Calculated properties

Task: estimate the r²SCAN result for diffusion of Cu on interstitial sites along the (10-13) twin boundary in TaN of WC type (remark: not checked against measurements).
Answer: defect segregation energy with respect to bulk TaN (negative = bound) -5.60 eV